O dangling bond singly back-bonded to Si near the interface of SiO2 on an Si(110) substrate, 5.7 Å into the amorphous SiO2 from interface 1, total charge 0, reaction: O-H + H′2 → O-H′ + HH′ | DFT-HSE06 (remark: one path at one site in one model; this method missed its lab check) | activation energy of the forward reaction: 2.80 eV | back-reaction barrier, Eb,rev: 2.80 eV | reaction energy ΔEr (EFS − EIS): 0.00 eV
regular O site near the amorphous SiO2/β-Ga2O3(-201) interface, 0.4 Å into the amorphous SiO2 from interface 1, total charge +1, reaction: O-H → H on another O, sought towards the channel's middle | DFT-r2SCAN (remark: one path at one site in one model; the reactants have a lower arrangement; not checked against measurements) | activation energy of the forward reaction: 1.13 eV | reaction energy ΔEr (EFS − EIS): 0.72 eV
oxygen vacancy near the HfO2/Si(001) interface, 2.7 Å into the amorphous HfO2 from interface 1, the upper (001) face of Si against HfO2, total charge 0, reaction: the O vacancy + H2 → 2 H on its cations | DFT-r2SCAN (remark: one path at one site in one model; the start was held apart, and is no minimum; the H2 is bound to the site; a doubtful saddle; no saddle lies above both ends; not checked against measurements) | activation energy of the forward reaction: 0.00 eV
O vacancy near the interface of SiO2 on the polar faces of GaN, 1.1 Å into the amorphous SiO2 from interface 2, the N face, (000-1), of GaN against SiO2, total charge +1, reaction: Si-H-Si → Si-Si + H on a nearby anion | DFT-r2SCAN (remark: one path at one site in one model; not checked against measurements) | activation energy of the forward reaction: 1.92 eV | back-reaction barrier, Eb,rev: 2.06 eV | reaction energy ΔEr (EFS − EIS): -0.14 eV
a Ge dangling bond (backed by two Si and one Ge) near the interface of SiO2 on relaxed Si0.5Ge0.5(001), 0.5 Å into the Si0.5Ge0.5 from interface 2, total charge 0, reaction: Ge• + HF → Ge-F + H | HISS (remark: one path at one site in one model; the released atom ends up bonded, not free; not checked against measurements) | activation energy of the forward reaction: 1.32 eV | back-reaction barrier, Eb,rev: 1.33 eV | reaction energy ΔEr (EFS − EIS): 0.00 eV
a regular Si-O bond near the interface of SiO2 on relaxed Si0.25Ge0.75(001), 0.4 Å into the Si0.25Ge0.75 from interface 1, total charge 0, reaction: Si-O + H2 → Si-H + H-O | RPBE (remark: one path at one site in one model; not checked against measurements) | activation energy of the forward reaction: 2.02 eV
regular Si-O bond near the interface of SiO2-covered Si0.75Ge0.25(001) strained to the Si lattice constant, 0.6 Å into the Si0.75Ge0.25 from interface 1, total charge 0, reaction: Si-O + NH3 → Si-NH2 + H-O | HISS (remark: one path at one site in one model; the bonds that change differ from those named; not checked against measurements) | activation energy of the forward reaction: 1.84 eV | back-reaction barrier, Eb,rev: 0.31 eV | reaction energy ΔEr (EFS − EIS): 1.53 eV
near-interface N dangling bond back-bonded to three Ga for SiO2 on polar Al0.25Ga0.75N faces, 0.9 Å into the Al0.25Ga0.75N from interface 2, the N face, (000-1), of Al0.25Ga0.75N against SiO2, total charge 0, reaction: N-H → bare N + H on a nearby anion | DFT-HSE06 (remark: one path at one site in one model; not checked against measurements) | activation energy of the forward reaction: 1.19 eV | back-reaction barrier, Eb,rev: 0.41 eV | reaction energy ΔEr (EFS − EIS): 0.78 eV